Calculated properties

According to PBEsol on r2SCAN geometries, Ir_Ta substitutional defect in amorphous Ir45Ta55 (sample mean, one value per site) (remark: not checked against measurements; a learned potential made the glass; only 2 sites gave a value) has a substitution energy relative to bulk Ir and bulk Ta of -0.56 eV.

At the r2SCAN+rVV10 level, the polar orthorhombic HfO2 (Pca2_1) (101) surface (polar axis c, with water at a chemical potential of -1.0 eV from a free molecule's energy at 0 K, lowest termination found, mean of both sides, with H⁺ taken off on the polarization's positive face and H⁺ added on its negative one) (remark: not checked against measurements) shows a water coverage of 8.2 H2O per nm².

According to r2SCAN meta-GGA, a C–H defect pair (C_S–H_i) in 2H-MoS2 in P63/mmc, #194 (2H polytype, at the measured lattice, charge -1, atom: Mo with 1 C at 2.11 Å and 5 S at 2.40 to 2.41 Å, 2.1 Å from the defect) has a Mo Bader charge q (ground state) of 1.30 e and a Bader charge difference Δq of Mo (defective minus pristine crystal) of 0.04 e.

At the HSE06 hybrid DFT level, substitutional In on the Al site in alpha-Al2O3 in R-3c, #167 (charge +1, spin 1/2, about C1 symmetry, nucleus: Al with 6 O at 1.85 to 1.97 Å, 3.33 Å from the atom with the most spin) (remark: the isotropic part lacks core polarization) shows a ²⁷Al isotropic hyperfine coupling constant of -10.0 MHz and a ²⁷Al anisotropic hyperfine constant b (A∥ = a + 2b) of 0.73 MHz.

According to r2SCAN+rVV10, a free-standing (001) film of 3 cation layers cut from polar orthorhombic (Pca21) ZrO2 (polar axis c, 1×2 cell, with 1 × (O²⁻ added on the positive face and O²⁻ taken off on the negative face) per 53 Å² cell) (remark: not checked against measurements; it may have no barrier to the lower form; only metastable) has a polar displacement at the film centre normalised to bulk, projected on the bulk polarisation direction of 112 %, a magnitude of the in-plane cation–anion polar displacement at the film center of 0.115 Å and a relative cation–anion displacement at the centre of the film (positive for cations shifted towards the positive surface) of 0.325 Å.

At the DD-PBE0 level, V_O in amorphous In-Ga-Zn-O (In:Ga:Zn = 1:3:6 at. ratio) (realization no. 7 of the 154-atom cell, electron chemical potential at the CBM, atomic reference ½O2) (remark: a learned potential made the glass; not checked against measurements) shows a formation energy of the energetically most favourable site, charge +2 of 3.83 eV and a formation energy of the energetically most favourable site, charge 0 of 2.44 eV.

At the DFT (PBEsol) level, the band of the umbrella of SiH3 bonded to Si (one mode per cell) at the reacting site before the step SiH3* → SiH* + H2(g) (at two bonded surface atoms (Si-SiH3 and Si-H)) on otherwise hydrogen-covered silicon (110) face (cell area 1.3 nm²) (remark: not checked against measurements; rough, from few k-points) shows an infrared intensity per cell, sum of the two in-plane polarizations of 160 km/mol.

At the r2SCAN with semicore states level, an O atom (bonded to 2 In and 2 Zn at 2.05 to 2.21 Å) in reduced-density amorphous InGaZnO4 (ρ = 4.75 g cm⁻³) (no defects, quench #4) (remark: such values missed their lab check; a learned potential made the glass) shows a C_Q (e²qQ/h) of ¹⁷O of 2.38 MHz.